First-principles data

Compound  System  Theory  Remark  Hf 4f binding energy shift relative to the average inside the defect-free amorphous HfO2 [eV]  Hf 4f binding energy shift due to initial-state effects, relative to the line averaged over the interior of the amorphous HfO2 before the defect is introduced [eV]  Core-hole relaxation contribution to the Hf 4f chemical shift vs. the defect-free a-HfO2 interior average [eV]
amorphous HfO2/amorphous SiO2 heterostructure  Hf atom (bonded to 5 O at 1.95 to 2.20 Å and 1 H at 2.02 Å; bonded to the added H; 0.8 Å into the amorphous HfO2 from the interface) at an O vacancy with added H (charge +1; 1.2 Å into the amorphous HfO2 from the interface) in a stack  PBEsol ΔSCF on HSE06 geometries  atoms' shifts narrowly missed their lab check; one small model of the interface; the frozen core made Hf's shifts 21% too large in test molecules  0.29  0.18  0.11